Simulation summary

RPBE at r²SCAN's lattice gives the O–As complex (O$_{i}$–As$_{Si}$) in quartz (SiO$_2$) (P3$_2$21) (q = -1, point group C1) a defect bond length d_O-Si from a single-k-point calculation in the 72-site supercell of 1.698 Å.